Calculated properties

transition-state theory on ωB97M-V//r2SCAN+rVV10 run on hydroxylated β-Ga2O3(010) with a terminal-OH coverage of 5.8 per nm² and a bridging-OH coverage of 5.8 per nm², reaction O-GaMe2* + N2O → O-GaMe(OMe)* + N2 (oxidant's insertion; following O-H* + GaMe3 → O-GaMe2* + CH4; the grafted Ga is bonded to one O and one OH of the surface), 1.37 nm² slab cell (remark: not checked against measurements) finished: log10[k(300 °C)/s⁻¹], starting from the adsorbed state = -7.5, log10[k(400 °C)/s⁻¹], starting from the adsorbed state = -4.4
transition-state theory on rev-vdW-DF2//r2SCAN+rVV10 run on H-terminated Si(001)-(2×1) except at the reaction site, reaction SiHCl3(g) → SiHCl2* + Cl* (dissociative adsorption) at neighbouring atoms of two dimers in one row (bare Si and bare Si), 2.36 nm² slab cell (remark: r2SCAN+rVV10 missed its lab check on barriers) finished: log10[k(800 °C)/s⁻¹], starting from the adsorbed state = 11.4, log10[k(1000 °C)/s⁻¹], starting from the adsorbed state = 11.5
transition-state theory on HSE06-D3(BJ)//r2SCAN+rVV10 run on hydroxylated α-Al2O3 substrate, (0001) face, bridging OH site density 15.3 nm⁻², reaction O-H* + O-GaEt2* → (O)2GaEt* + C2H6 (later ligand exchange; following O-H* + GaEt3 → O-GaEt2* + C2H6; the grafted Ga is bonded to one O and one OH of the surface), 1.37 nm² slab cell (remark: r2SCAN+rVV10 missed its lab check on barriers) finished: common logarithm of the reaction rate constant over the barrier (s⁻¹) at T = 100 °C = -0.7, common logarithm of the reaction rate constant over the barrier (s⁻¹) at T = 200 °C = 2.1, common logarithm of the reaction rate constant over the barrier (s⁻¹) at T = 300 °C = 4.0, common logarithm of the reaction rate constant over the barrier (s⁻¹) at T = 400 °C = 5.2
transition-state theory on r2SCAN+rVV10 run on unpassivated ZrN(100) surface, etch step *NH + HBr(g) → Br (on 1 Zr) + *NH-H (HBr splitting its H-Br bond; once the site has reacted with 1 HBr), lateral cell area of 1.36 nm² (remark: not checked against measurements; a barrierless path may exist) finished: log10 of the kinetic constant in s⁻¹ for the adsorbed molecule passing over the barrier at 25 °C = 4.8, log10 of the kinetic constant in s⁻¹ for the adsorbed molecule passing over the barrier at 250 °C = 8.4, log10 of the kinetic constant in s⁻¹ for the adsorbed molecule passing over the barrier at 600 °C = 10.3
transition-state theory on ωB97M-V//r2SCAN+rVV10 with a CCSD(T) cluster correction run on beta-Si3N4 (0001) surface, 6.0 NH2/nm² + 6.0 NH/nm², reaction N-H* + SiH3(NSi2H6) → N-SiH3* + disilazane (first ligand exchange), 1.50 nm² slab cell (remark: r2SCAN+rVV10 missed its lab check on barriers; a higher saddle may lie on the way; a lower path may exist) finished: log10[k(300 °C)/s⁻¹], starting from the adsorbed state = 1.7, log10[k(400 °C)/s⁻¹], starting from the adsorbed state = 3.1
transition-state theory on ωB97M-V//r2SCAN+rVV10 run on amorphous HfO2 with 6.7 OH per nm², reaction O-H* + ZrCp(NMe2)3 → O-Zr(C5H5)(NMe2)2* + HNMe2 (first ligand exchange), 1.19 nm² cell (remark: r2SCAN+rVV10 missed its lab check on barriers; a barrierless path may exist; one patch of a glass that a learned potential made) finished: log10[k(100 °C)/s⁻¹], starting from the adsorbed state = 10.8, log10[k(200 °C)/s⁻¹], starting from the adsorbed state = 11.2, log10[k(300 °C)/s⁻¹], starting from the adsorbed state = 11.4, log10[k(400 °C)/s⁻¹], starting from the adsorbed state = 11.6
transition-state theory on ωB97M-V//r2SCAN+rVV10 run on OH-terminated α-cristobalite SiO2(101), 4.9 single SiOH/nm², reaction O-SiH(NMe2)2* + H2O → O-SiH(NMe2)(OH)* + HNMe2 (co-reactant's ligand exchange; following O-H* + SiH(NMe2)3 → O-SiH(NMe2)2* + HNMe2; the grafted Si is bonded to one O of the surface), 1.63 nm² slab cell (remark: r2SCAN+rVV10 missed its lab check on barriers; a higher saddle may lie on the way) finished: log10[k(300 °C)/s⁻¹], starting from the adsorbed state = 4.4, log10[k(400 °C)/s⁻¹], starting from the adsorbed state = 5.5
transition-state theory on r2SCAN+rVV10 run on GaN(10-10) with NH2 on every surface Ga and H on every surface N, one per atom, reaction N-H* + N-GaMe2* → (N)2GaMe* + CH4 (later ligand exchange; following N-H* + GaMe3 → N-GaMe2* + CH4; the grafted Ga is bonded to one N and one NH2 of the surface), 0.99 nm² slab cell (remark: this method missed its lab check on barriers; a lower path may exist) finished: common logarithm of the reaction rate constant over the barrier (s⁻¹) at T = 100 °C = -9.4, common logarithm of the reaction rate constant over the barrier (s⁻¹) at T = 200 °C = -4.8, common logarithm of the reaction rate constant over the barrier (s⁻¹) at T = 300 °C = -1.7, common logarithm of the reaction rate constant over the barrier (s⁻¹) at T = 400 °C = 0.4
transition-state theory on rev-vdW-DF2//r2SCAN+rVV10 run on H-terminated Si(001)-(2×1) except at the reaction site, reaction C2H4(g) → C2H4* (addition to dangling bonds; one C atom bonds to each site) at the two atoms of one dimer (bare Ge and bare Ge), 2.36 nm² slab cell (remark: r2SCAN+rVV10 missed its lab check on barriers) finished: log10[k(800 °C)/s⁻¹], starting from the adsorbed state = 10.8, log10[k(1000 °C)/s⁻¹], starting from the adsorbed state = 11.0
transition-state theory on RPBE//r2SCAN+rVV10 run on otherwise bare AlN(10-10), reaction H* + H* → H2(g) (recombinative desorption) at two bonded surface atoms (Al-H and N-H), 1.23 nm² slab cell (remark: r2SCAN+rVV10 missed its lab check on barriers) finished: common logarithm of the reaction rate constant over the barrier (s⁻¹) at T = 1100 °C = 6.9, common logarithm of the reaction rate constant over the barrier (s⁻¹) at T = 1350 °C = 7.9, common logarithm of the reaction rate constant over the barrier (s⁻¹) at T = 1600 °C = 8.6
transition-state theory on HSE06-D3(BJ)//r2SCAN+rVV10 run on otherwise clean Si(001)-2×1, with one P atom just under the site, reaction PH2* → PH* + H* (decomposition of an adsorbed fragment; the group's H moves to a surface Si atom that is two bonds from its site, and its P atom bonds to a surface Si atom that is two bonds from its site) at the two atoms of one dimer (Si-PH2 and Si-H), 2.36 nm² cell (remark: r2SCAN+rVV10 missed its lab check on barriers; a bare dimer is flat rather than buckled in some state) finished: common logarithm of the reaction rate constant over the barrier (s⁻¹) at T = 400 °C = 6.6, common logarithm of the reaction rate constant over the barrier (s⁻¹) at T = 600 °C = 7.9, common logarithm of the reaction rate constant over the barrier (s⁻¹) at T = 800 °C = 8.8, common logarithm of the reaction rate constant over the barrier (s⁻¹) at T = 1000 °C = 9.4
transition-state theory on rev-vdW-DF2//r2SCAN+rVV10 run on hydroxylated m-ZrO2(-111) with 4.5 bridging OH groups per nm², reaction (O)2Zr(C5H5)(NMe2)* + H2O → (O)2Zr(C5H5)(OH)* + HNMe2 (co-reactant's ligand exchange; following O-H* + ZrCp(NMe2)3 → O-Zr(C5H5)(NMe2)2* + HNMe2 and then O-H* + O-Zr(C5H5)(NMe2)2* → (O)2Zr(C5H5)(NMe2)* + HNMe2; the grafted Zr is bonded to three O of the surface), 1.33 nm² slab cell (remark: r2SCAN+rVV10 missed its lab check on barriers) finished: log10[k(400 °C)/s⁻¹], starting from the adsorbed state = 7.6